Calculations on the (11-20) surface of SrMgPd2 in R-3m (9.0 Å film) with DFT (r2SCAN) yield a surface energy of 0.9 J/m². With DFT (r2SCAN), we obtain for the K2IrBr6 (001) surface in C2/m (5.9 Å film) a surface energy of 0.1 J/m². With WC, we obtain for the CoPSe (001) surface in Pbca (5.5 Å film) (remark: doubtful: it includes the strain energy of another functional's geometry) a surface energy of 0.7 J/m². Calculations on the (100) surface of BaZnIn3 in I4mm (4.7 Å film) with r2SCAN+rVV10 yield a surface energy of 0.8 J/m². With optPBE-vdW, we obtain for the Rb2PdH2 (100) surface in I4/mmm (10.6 Å film) (remark: doubtful: it includes the strain energy of another functional's geometry) a surface energy of 0.6 J/m². Calculations on the Ag3O4 (010) surface in P2_1/c (13.8 Å film) with DFT-LDA (remark: doubtful: it includes the strain energy of another functional's geometry) yield a surface energy of 1.3 J/m². With hybrid DFT (HSE06), we obtain for the Mg2LaAs2 (10-11) surface in P-3m1 (10.0 Å film) (remark: doubtful: it includes the strain energy of another functional's geometry) a surface energy of 1.0 J/m². Calculations on the CuPSe (001) surface in Pnma (10.7 Å film) with r2SCAN+SOC (remark: doubtful: it includes the strain energy of another functional's geometry) yield a surface energy of 1.1 J/m². With HSEsol, we obtain for the ZnSeF (100) surface in C2 (6.8 Å film) (remark: doubtful: it includes the strain energy of another functional's geometry) a surface energy of 0.1 J/m². Calculations on the BaRh2Si2 (010) surface in P2_1/c (6.6 Å film) with DFT (r2SCAN) yield a surface energy of 1.3 J/m². With rev-vdW-DF2, we obtain for the MoRuGe (11-20) surface in P-6m2 (8.4 Å film) (remark: doubtful: it includes the strain energy of another functional's geometry) a surface energy of 2.4 J/m². With DFT (PBEsol), we obtain for the CuIn2AsTe2 (100) surface in I-4m2 (6.5 Å film) a surface energy of 0.5 J/m². With DFT (PBEsol), we obtain for the Mg4Sc3Ag (110) surface in P4/mmm (7.4 Å film) a surface energy of 1.1 J/m². With hybrid DFT (HSE06), we obtain for the BaMgAu (100) surface in P4/nmm (13.4 Å film) (remark: doubtful: it includes the strain energy of another functional's geometry) a surface energy of 0.6 J/m². Calculations on the (11-20) surface of Ta4CN3 in P-6m2 (4.4 Å film) with hybrid DFT (HSE06) (remark: doubtful: it includes the strain energy of another functional's geometry) yield a surface energy of 3.5 J/m². Calculations on the B20 CrGe (001) surface in P2_13 (4.7 Å film) with SevenNet-0 (machine-learned potential) yield a surface energy of 1.0 J/m². With DFT (PBEsol), we obtain for the NbIrIn (10-10) surface in P-62m (20.0 Å film) a surface energy of 2.2 J/m². Calculations on the (001) surface of SrGeN2 in P21/c (10.5 Å film) with optB88-vdW (remark: doubtful: it includes the strain energy of another functional's geometry) yield a surface energy of 1.3 J/m². Calculations on the BaCaSn (010) surface in Pnma (7.9 Å film) with hybrid DFT (HSE06) yield a surface energy of 0.7 J/m². Calculations on the RhCu4Zn5 (110) surface in P4/mmm (4.2 Å film) with hybrid DFT (HSE06) (remark: doubtful: it includes the strain energy of another functional's geometry) yield a surface energy of 1.2 J/m². Calculations on the ordered GaP0.2Sb0.8 (100) surface in Imm2 (6.3 Å film) with hybrid DFT (HSE06) (remark: doubtful: it includes the strain energy of another functional's geometry) yield a surface energy of 0.6 J/m². With hybrid DFT (HSE06), we obtain for the TaNb2CrN2 (100) surface in P4/nmm (4.6 Å film) (remark: doubtful: it includes the strain energy of another functional's geometry) a surface energy of 2.9 J/m². With PBEsol+D3(BJ), we obtain for the CrB-type YGe (100) surface (6.4 Å film) a surface energy of 2.1 J/m². With PET-MAD-S 1.6 (machine-learned potential), we obtain for the BaIrIn2 (11-20) surface in R3m (7.0 Å film) a surface energy of 0.7 J/m².